Calculated properties

[PBEsol] hcp Ir (P63/mmc), (10-10) surface, 7.1 Å film: work function = 5.48 eV; vs observed: Ir (Fm-3m): work function 5.3 eV (clean surface in vacuum)
[r2SCAN] (10-11) hexagonal GeSb2Te4 surface (R-3m, #166), film 11.2 angstroms in thickness: work function = 4.92 eV